Simulation summary

DFT-r2SCAN run on Au1 La2 O2 (I4/mmm) finished: real permittivity ε′ at 633 nm = 4.2, imaginary part of the relative permittivity at 633 nm = 1.0
r2SCAN+rVV10 run on Ag1 Ba8 O2 (C2/c) finished: volume per atom = 51 Å3/atom
DFT-r2SCAN run on TaNbNiPt (P4mm) finished: reflectivity for light of wavelength 450 nm = 57 %, reflectivity for light of wavelength 550 nm = 57 %, reflectivity for light of wavelength 633 nm = 56 %, reflectivity for light of wavelength 650 nm = 56 %
DFT-r2SCAN run on In3 Rh1 Sn2 Y3 (P6̄2m) finished: Y 4d contribution to N(EF) in states per eV per Y atom = 0.48, Rh 4d contribution to N(EF) in states per eV per Rh atom = 0.24, In 5s contribution to N(EF) in states per eV per In atom = 0.018, In 5p contribution to N(EF) in states per eV per In atom = 0.13, Sn 5s contribution to N(EF) in states per eV per Sn atom = 0.011, Sn 5p contribution to N(EF) in states per eV per Sn atom = 0.087
DFT-r2SCAN run on Al1 Au2 Sc2 (P4/mbm) finished: average Bader charge of Sc = 1.65 e, average Bader charge of Au = -1.87 e, average Bader charge of Al = 0.44 e
DFT-r2SCAN run on Ca1 Co5 Zn7 (Imm2) finished: magnetic polarization J = 0.45 T, electron spin polarisation at εF = 38 %
r2SCAN shifted to the HSE06 gap run on AmI₂·2H₂O (C2/c) finished: calculated optical absorption onset relative to Eg = 0.69 eV, photon energy at which the direct absorption coefficient reaches 10 μm⁻¹ = 3.35 eV, direct absorption coefficient at 589 nm = 0.00 per μm, ideal PCE at 0.5 μm absorber thickness (direct transitions only) = 3.3 %
r2SCAN+rVV10 run on Br4 Eu1 Ra1 (C2/c) finished: volume per atom = 35 Å3/atom
DFT-r2SCAN run on Mg5Zn2Al (P63/mmc) finished: average atomic basin volume of magnesium from Bader analysis = 8.7 Å³, average atomic basin volume of zinc from Bader analysis = 42.2 Å³, average atomic basin volume of aluminum from Bader analysis = 36.4 Å³
DFT-r2SCAN run on Al1 Cu6 Sr1 (Immm) finished: bandwidth of hyperbolic dispersion = 0.00 eV, average interband ε₂ between 800 and 2500 nm = 32
DFT-r2SCAN run on Pd1 Sn1 Y2 (Amm2) finished: CIE L* = 77, CIELAB a* (+ red, − green) = -6, CIELAB b* (+ yellow, − blue) = 12, chroma C* = 13
r2SCAN+rVV10 shifted to the HSE06 gap run on Ba1 Br6 Pu1 (R3̄) finished: long-wavelength refractive index = 1.93, ε∞ = 3.74, n(589 nm) = 2.15, long-wavelength birefringence = 0.032, Δn(589 nm) = 0.177, photon energy at which the direct absorption coefficient reaches 1 μm⁻¹ = 2.12 eV
DFT-r2SCAN run on CaAgP (P-62m) finished: CIE L* = 68, CIELAB a* (+ red, − green) = 1, CIELAB b* (+ yellow, − blue) = -8, chroma C* = 8
r2SCAN+U shifted to the HSE06 gap run on Cs2 F7 K1 V2 (I4/mmm) finished: long-wavelength refractive index = 1.56, ε∞ = 2.43, n(589 nm) = 1.57, long-wavelength birefringence = 0.005, Δn(589 nm) = 0.006, Abbe value = 60
DFT-r2SCAN run on Mg3 Sr4 Zn2 (C2/m) finished: reflectivity for light of wavelength 450 nm = 60 %, reflectivity for light of wavelength 550 nm = 68 %, reflectivity for light of wavelength 633 nm = 71 %, reflectivity for light of wavelength 650 nm = 71 %
DFT-r2SCAN run on Mn3 W1 Zr2 (R3̄m) finished: volume per atom = 16 Å3/atom
DFT-r2SCAN run on Ga4 Mg1 Pd1 (Cmcm) finished: volume per atom = 17 Å3/atom
DFT-r2SCAN run on Sr2MgPt3Ge4 (P-4m2) finished: Im ε_inter at ħω = 3 eV = 5.2, Im ε_inter at ħω = 5 eV = 6.5
DFT-r2SCAN run on Ti3CoAl2C (Fd-3m) finished: average atomic basin volume of titanium from Bader analysis = 10.4 Å³, average atomic basin volume of cobalt from Bader analysis = 24.9 Å³, average atomic basin volume of aluminum from Bader analysis = 10.8 Å³, average atomic basin volume of carbon from Bader analysis = 14.5 Å³
DFT-r2SCAN run on Ag2 Ca8 Pt1 (Cm) finished: unscreened plasma frequency = 2.64 eV, Fermi velocity vF (rms) = 3.56 ×10⁵ m/s, figure of merit ρ0λ = 26.9 ×10⁻¹⁶ Ω m², smallest principal plasma frequency = 2.20 eV, ħω_p (max) = 2.90 eV, ρ × λ (best axis) = 24.2 ×10⁻¹⁶ Ω m²
DFT-r2SCAN run on O9 Pa3 Pu2 (I4̄m2) finished: nearest-neighbour bond length d(Pa–O) = 2.26 angstrom, nearest-neighbour bond length d(Pu–O) = 2.38 angstrom
DFT-r2SCAN run on Ba1 In6 Sn2 (P4/mmm) finished: nearest-neighbour Sn–Sn distance = 2.97 angstrom, nearest-neighbour bond length d(In–Sn) = 3.09 angstrom, nearest-neighbour In–In distance = 3.37 angstrom, nearest-neighbour bond length d(Ba–Sn) = 3.69 angstrom
DFT-r2SCAN run on Ag2 Eu3 (P4/mbm) finished: bandwidth of hyperbolic dispersion = 0.00 eV, average interband ε₂ between 800 and 2500 nm = 36
r2SCAN+U run on AgTi(SO4)2 (C2/m) finished: conduction-band density-of-states effective mass = 16 m_e, conduction-band effective DOS at 300 K = 1.7e+21 per cm³, splitting between the lowest CB and the next like-spin CB = 0.00 eV, mh* = 36 m_e, density-of-states mass md* for holes = 17 m_e, effective valence band density of states (300 K) = 1.8e+21 per cm³